DFT results

We ran G0W0@r²SCAN, with spin-orbit coupling where it matters, at 300 K on Na4CdP2 (Pmn21) and found that its density-of-states mass of the electrons by G0W0 is 0.15 mₑ.

We ran G0W0@r²SCAN, with spin-orbit coupling where it matters, at 300 K on TlScZr2Se6 (#148) (start: r²SCAN, carriers: electrons) and found that its density-of-states mass of the electrons by G0W0 is 1.67 mₑ.

We ran G0W0@r²SCAN, with spin-orbit coupling where it matters, at 300 K on MgPtS3 (#148) and found that its density-of-states mass of the electrons by G0W0 is 3.45 mₑ.

We ran G0W0@r²SCAN, with spin-orbit coupling where it matters, at 300 K on TiSn5O12 (#113) and found that its density-of-states mass of the electrons by G0W0 is 0.35 mₑ.

We ran G0W0@r²SCAN, with spin-orbit coupling where it matters, at 300 K on Pd2HfS6 (#166) (start: r²SCAN, carriers: electrons) and found that its density-of-states mass of the electrons by G0W0 is 2.15 mₑ.

When perovskite-type rubidium tantalate is calculated with G0W0@r²SCAN, with spin-orbit coupling where it matters, at 300 K, the density-of-states mass of the electrons by G0W0 is 0.76 mₑ.

When PdZrS2 (#156) is calculated with G0W0@r²SCAN, with spin-orbit coupling where it matters, at 300 K, the density-of-states mass of the electrons by G0W0 is 2.51 mₑ.

When NiZrS2 (P3m1) (start: HSE06, carriers: electrons) is calculated with G0W0@HSE06, with spin-orbit coupling where it matters, at 300 K, the density-of-states mass of the electrons by G0W0 is 3.04 mₑ.

When Ni6Zr7S14 (#143) (start: r²SCAN, carriers: electrons) is calculated with G0W0@r²SCAN, with spin-orbit coupling where it matters, at 300 K, the density-of-states mass of the electrons by G0W0 is 4.41 mₑ.

When Hf3Te2Se4 (#157) (start: r²SCAN, carriers: electrons) is calculated with G0W0@r²SCAN, with spin-orbit coupling where it matters, at 300 K, the density-of-states mass of the electrons by G0W0 is 1.85 mₑ.

We ran G0W0@r²SCAN, with spin-orbit coupling where it matters, at 300 K on K2BiTaO6 (Fm-3m) and found that its density-of-states mass of the electrons by G0W0 is 0.57 mₑ.

We ran G0W0@r²SCAN, with spin-orbit coupling where it matters, at 300 K on Zn3Be2S5 (Cm) (start: r²SCAN, carriers: electrons) and found that its density-of-states mass of the electrons by G0W0 is 0.47 mₑ.

We ran G0W0@r²SCAN, with spin-orbit coupling where it matters, at 300 K on NaNbS2 (#194) and found that its density-of-states mass of the electrons by G0W0 is 2.15 mₑ.

When PdPt3Si4S4 (R3) (start: r²SCAN, carriers: electrons) is calculated with G0W0@r²SCAN, with spin-orbit coupling where it matters, at 300 K, the density-of-states mass of the electrons by G0W0 is 4.14 mₑ.

When ZnIn2Ga2As4Te (#160) is calculated with G0W0@r²SCAN, with spin-orbit coupling where it matters, at 300 K, the density-of-states mass of the electrons by G0W0 is 0.04 mₑ.

We ran G0W0@r²SCAN, with spin-orbit coupling where it matters, at 300 K on YNb3S6 (#182) (start: r²SCAN, carriers: electrons) and found that its density-of-states mass of the electrons by G0W0 is 1.35 mₑ.